The boron-hydrogen pair (B_Si–H_i) in sinoite (disilicon dinitride oxide) (charge +1, spin 1/2, about C1 symmetry, nucleus: O with 1 B at 1.43 Å and 1 Si at 1.64 Å, 2.45 Å from the atom with the most spin) was studied in HSE, where its p-orbital spin population in the atom's PAW sphere equals 0.035 electrons.
A boron dopant on a gallium site (B_Ga) in wurtzite gallium nitride (charge +1, spin 1/2, about C3v symmetry, nucleus: N with 4 Ga at 1.94 to 1.95 Å, 2.98 Å from the atom with the most spin, mean of 3 alike) was studied in HSE, where its p-orbital spin population in the atom's PAW sphere equals 0.032 electrons.
Within HSE, the vacancy-vacancy pair (V_O–V_Zn) in wurtzite zinc oxide (space group P6_3mc, no. 186) (charge +2, spin 1, about Cs symmetry, nucleus: O with 3 Zn at 1.90 to 1.91 Å, 3.38 Å from the atom with the most spin) is found to have a p-orbital spin population in the atom's PAW sphere of 0.062 electrons.
Within HSE, a titanium dopant on a silicon site (Ti_Si) in beta-silicon nitride (charge -1, spin 1/2, about Cs symmetry, nucleus: N with 2 Si at 1.67 to 1.68 Å and 1 Ti at 1.93 Å, 1.93 Å from the atom with the most spin, mean of 2 alike) is found to have a p-orbital spin population in the atom's PAW sphere of -0.007 electrons.
A vacancy of Mg in MgO (space group Fm-3m) (charge -1, spin 1/2, about C4v symmetry, nucleus: O with 5 Mg at 1.99 to 2.06 Å, 3.06 Å from the atom with the most spin, mean of 4 alike) was studied in HSE (remark: HSE06, which gave the structure, may spread the hole too far), where its p-orbital spin population in the atom's PAW sphere equals 0.026 electrons.
C on O's site in monoclinic HfO2 (space group P21/c) (charge -1, spin 1/2, on the O site with 4 Hf at a mean 2.20 Å, about C1 symmetry, nucleus: O with 4 Hf at 2.12 to 2.29 Å, 2.68 Å from the atom with the most spin) was studied in HSE (remark: this charge is never the stable one), where its p-orbital spin population in the atom's PAW sphere equals 0.025 electrons.
Within HSE, a boron dopant on an aluminum site (B_Al) in wurtzite aluminum nitride (charge +1, spin 1/2, about Cs symmetry, nucleus: N with 1 B at 1.53 Å and 3 Al at 1.95 to 1.99 Å, 3.18 Å from the atom with the most spin) is found to have a p-orbital spin population in the atom's PAW sphere of 0.014 electrons.
Within HSE, a copper dopant on a hafnium site (Cu_Hf) in ordered Hf0.5Zr0.5O2 (space group Pc, no. 7) (polar orthorhombic phase, Hf and Zr in alternate (001) planes, charge -1, spin 1, about C1 symmetry, nucleus: O with 1 Cu at 2.01 Å, 1 Hf at 2.04 Å and 1 Zr at 2.16 Å, 2.01 Å from the atom with the most spin, mean of 2 alike) is found to have a p-orbital spin population in the atom's PAW sphere of 0.141 electrons.
A lanthanum dopant on a zirconium site (La_Zr) in baddeleyite (zirconia) (charge +2, spin 3/2, about C1 symmetry, nucleus: O with 1 O at 2.10 Å and 4 Zr at 2.22 to 2.45 Å, 7.07 Å from the atom with the most spin) was studied in HSE (remark: a lower, rearranged state exists), where its p-orbital spin population in the atom's PAW sphere equals 0.391 electrons.
Within HSE, Be on Si's site in alpha-quartz SiO2 (space group P3221) (charge -1, spin 1/2, about C1 symmetry, nucleus: O with 2 Si at 1.61 to 1.63 Å, 4.8 Å from the atom with the most spin) is found to have a p-orbital spin population in the atom's PAW sphere of 0.018 electrons.
Within HSE, the magnesium-vacancy pair (Mg_Al–V_O) in α-alumina (charge 0, spin 1/2, about C1 symmetry, nucleus: O with 4 Al at 1.87 to 1.99 Å, 1.94 Å from the atom with the most spin) is found to have a p-orbital spin population in the atom's PAW sphere of 0.020 electrons.
Within HSE, a vacancy of O in β-Ga2O3 (space group C2/m) (charge +1, spin 1/2, on the O site with 3 Ga at a mean 1.91 Å, about Cs symmetry, nucleus: O with 3 Ga at 1.84 to 1.96 Å, 3.55 Å from the atom with the most spin, mean of 2 alike) (remark: this charge is never the stable one) is found to have a p-orbital spin population in the atom's PAW sphere of 0.008 electrons.
Within HSE, Fe on Ti's site in rutile TiO2 (space group P42/mnm) (charge 0, spin 2, about D2h symmetry, nucleus: O with 2 Ti at 1.88 to 1.89 Å and 1 Fe at 2.05 Å, 2.05 Å from the atom with the most spin, mean of 2 alike) is found to have a p-orbital spin population in the atom's PAW sphere of 0.059 electrons.
The fluorine-lithium pair (F_O–Li_Zn) in IGZO (space group P2/m, no. 10) (Ga and Zn ordered in rows, charge +2, spin 1, on the O site with 3 In and 1 Zn at a mean 2.12 Å, about C1 symmetry, nucleus: O with 2 Ga at 1.86 to 2.11 Å and 2 Zn at 2.04 to 2.05 Å, 2.65 Å from the atom with the most spin) was studied in HSE, where its p-orbital spin population in the atom's PAW sphere equals 0.049 electrons.
Within HSE, a nitrogen dopant on an oxygen site (N_O) in alpha-quartz germanium dioxide (charge +1, spin 1, about C1 symmetry, nucleus: N with 2 Ge at 1.93 to 1.95 Å, part of the defect and with the most spin) (remark: a lower, rearranged state exists) is found to have a p-orbital spin population in the atom's PAW sphere of 1.196 electrons.
Within HSE, a vacancy of La next to a vacancy of O in hexagonal La2O3 (space group P-3m1) (charge -2, spin 1/2, on the O site with 4 La at a mean 2.39 Å, about Cs symmetry, nucleus: O with 6 La at 2.61 to 2.81 Å, 6.52 Å from the atom with the most spin, mean of 2 alike) is found to have a p-orbital spin population in the atom's PAW sphere of 0.005 electrons.